Calculated properties

1. SrCaAuAg in #216: PBEsol (remark: without LO-TO splitting) highest Γ-point phonon frequency 168 1/cm